Crystal & Symmetry & Theory & Result \\
\hline
IrZn$_{2}$ & No. 139 & r²SCAN & mean Bader basin volume (Ir) 18.8 Å³; mean Bader basin volume (Zn) 11.0 Å³ \\
Ag$_{6}$ZnIn & No. 123 & r²SCAN & mean Bader basin volume (Ag) 17.9 Å³; mean Bader basin volume (Zn) 14.2 Å³; mean Bader basin volume (In) 18.0 Å³ \\
VFe3Ga & Cmcm & r²SCAN & mean Bader basin volume (V) 10.5 Å³; mean Bader basin volume (Fe) 12.6 Å³; mean Bader basin volume (Ga) 13.7 Å³ \\
V$_{2}$Ga & No. 62 & r²SCAN & mean Bader basin volume (V) 12.3 Å³; mean Bader basin volume (Ga) 17.4 Å³ \\
Ta$_{4}$FeSi & No. 124 & r²SCAN & mean Bader basin volume (Ta) 16.2 Å³; mean Bader basin volume (Fe) 14.3 Å³; mean Bader basin volume (Si) 16.8 Å³ \\
TlMnZrS$_{3}$ & No. 63 & r²SCAN & mean Bader basin volume (Tl) 28.8 Å³; mean Bader basin volume (Mn) 12.3 Å³; mean Bader basin volume (Zr) 13.2 Å³; mean Bader basin volume (S) 26.8 Å³ \\
KH$_{2}$PO$_{4}$ & No. 2 & r²SCAN & mean Bader basin volume (K) 19.8 Å³; mean Bader basin volume (H) 1.2 Å³; mean Bader basin volume (P) 2.9 Å³; mean Bader basin volume (O) 17.8 Å³ \\
Cs$_{3}$YAc$_{2}$S$_{6}$ & No. 12 & r2SCAN+rVV10 & mean Bader basin volume (Cs) 37.9 Å³; mean Bader basin volume (Y) 15.1 Å³; mean Bader basin volume (Ac) 25.2 Å³; mean Bader basin volume (S) 35.3 Å³ \\
Hf$_{2}$RhIrGe$_{2}$ & No. 26 & r²SCAN & mean Bader basin volume (Hf) 13.5 Å³; mean Bader basin volume (Rh) 18.4 Å³; mean Bader basin volume (Ir) 21.0 Å³; mean Bader basin volume (Ge) 15.9 Å³ \\
HfAl$_{7}$ & No. 225 & r²SCAN & mean Bader basin volume (Hf) 16.7 Å³; mean Bader basin volume (Al) 16.6 Å³ \\
KTaOBr4 & C2 & r2SCAN+rVV10 & mean Bader basin volume (K) 20.3 Å³; mean Bader basin volume (Ta) 11.1 Å³; mean Bader basin volume (O) 14.7 Å³; mean Bader basin volume (Br) 35.3 Å³ \\
rocksalt SrS & - & r2SCAN+rVV10 & mean Bader basin volume (Sr) 18.8 Å³; mean Bader basin volume (S) 35.6 Å³ \\
Hf$_{4}$C$_{2}$BiS & No. 187 & r²SCAN & mean Bader basin volume (Hf) 13.1 Å³; mean Bader basin volume (C) 14.6 Å³; mean Bader basin volume (Bi) 29.2 Å³; mean Bader basin volume (S) 20.9 Å³ \\
BaSr3Ir & P21 & r2SCAN+rVV10 & mean Bader basin volume (Ba) 46.6 Å³; mean Bader basin volume (Sr) 40.4 Å³; mean Bader basin volume (Ir) 59.6 Å³ \\
Rb2CeNdSe4 & P2/m & r2SCAN+rVV10 & mean Bader basin volume (Rb) 28.8 Å³; mean Bader basin volume (Ce) 21.6 Å³; mean Bader basin volume (Nd) 20.3 Å³; mean Bader basin volume (Se) 40.2 Å³ \\
Ru$_{5}$ZnSi$_{4}$ & No. 123 & r²SCAN & mean Bader basin volume (Ru) 15.5 Å³; mean Bader basin volume (Zn) 10.9 Å³; mean Bader basin volume (Si) 9.3 Å³ \\
Y$_{2}$Pd$_{5}$Ga$_{5}$ & No. 47 & r²SCAN & mean Bader basin volume (Y) 16.0 Å³; mean Bader basin volume (Pd) 19.1 Å³; mean Bader basin volume (Ga) 16.2 Å³ \\
Ni5Ir2GaSi2 & P4/mbm & r²SCAN & mean Bader basin volume (Ni) 10.7 Å³; mean Bader basin volume (Ir) 18.6 Å³; mean Bader basin volume (Ga) 11.5 Å³; mean Bader basin volume (Si) 8.2 Å³ \\
NbRuIrZn & No. 216 & r²SCAN & mean Bader basin volume (Nb) 11.9 Å³; mean Bader basin volume (Ru) 16.6 Å³; mean Bader basin volume (Ir) 19.6 Å³; mean Bader basin volume (Zn) 10.7 Å³ \\
NdCrAsO & No. 129 & r²SCAN & mean Bader basin volume (Nd) 17.7 Å³; mean Bader basin volume (Cr) 13.6 Å³; mean Bader basin volume (As) 28.1 Å³; mean Bader basin volume (O) 13.1 Å³ \\
La$_{2}$RuIrGe$_{4}$ & No. 38 & r²SCAN & mean Bader basin volume (La) 22.0 Å³; mean Bader basin volume (Ru) 20.1 Å³; mean Bader basin volume (Ir) 23.1 Å³; mean Bader basin volume (Ge) 19.9 Å³ \\
Rb$_{2}$(N$_{3}$)Br & No. 127 & r2SCAN+rVV10 & mean Bader basin volume (Rb) 26.6 Å³; mean Bader basin volume (N) 14.4 Å³; mean Bader basin volume (Br) 42.5 Å³ \\
La$_{4}$SiSbSe$_{2}$ & No. 10 & r2SCAN+rVV10 & mean Bader basin volume (La) 23.9 Å³; mean Bader basin volume (Si) 37.2 Å³; mean Bader basin volume (Sb) 41.6 Å³; mean Bader basin volume (Se) 35.1 Å³ \\
C12H8O4 & P-1 & r2SCAN+rVV10 & mean Bader basin volume (C) 9.4 Å³; mean Bader basin volume (H) 5.4 Å³; mean Bader basin volume (O) 16.9 Å³ \\
Rh5AuGa4 & P4/mmm & r²SCAN & mean Bader basin volume (Rh) 15.9 Å³; mean Bader basin volume (Au) 17.8 Å³; mean Bader basin volume (Ga) 10.6 Å³ \\
Ni$_{5}$Ga$_{2}$Si & No. 139 & r²SCAN & mean Bader basin volume (Ni) 11.0 Å³; mean Bader basin volume (Ga) 11.5 Å³; mean Bader basin volume (Si) 11.4 Å³ \\
Lu$_{2}$RuB$_{6}$ & No. 55 & r²SCAN & mean Bader basin volume (Lu) 11.9 Å³; mean Bader basin volume (Ru) 14.3 Å³; mean Bader basin volume (B) 8.9 Å³ \\
C$_{10}$H$_{16}$MoN$_{6}$ & No. 2 & r2SCAN+rVV10 & mean Bader basin volume (Mo) 16.2 Å³; mean Bader basin volume (C) 7.3 Å³; mean Bader basin volume (N) 12.7 Å³; mean Bader basin volume (H) 6.8 Å³ \\
ZrCu2Zn3 & P63/mmc & r²SCAN & mean Bader basin volume (Zr) 14.5 Å³; mean Bader basin volume (Cu) 15.2 Å³; mean Bader basin volume (Zn) 14.3 Å³ \\
Cu2U3Se7 & P63 & r²SCAN & mean Bader basin volume (Cu) 13.5 Å³; mean Bader basin volume (U) 20.5 Å³; mean Bader basin volume (Se) 26.2 Å³ \\
C7H17NO2Si & P21 & r2SCAN+rVV10 & mean Bader basin volume (N) 12.3 Å³; mean Bader basin volume (H) 6.2 Å³; mean Bader basin volume (Si) 4.6 Å³; mean Bader basin volume (C) 10.6 Å³; mean Bader basin volume (O) 16.4 Å³ \\
MoRh$_{6}$In & No. 123 & r²SCAN & mean Bader basin volume (Mo) 12.3 Å³; mean Bader basin volume (Rh) 15.1 Å³; mean Bader basin volume (In) 13.7 Å³ \\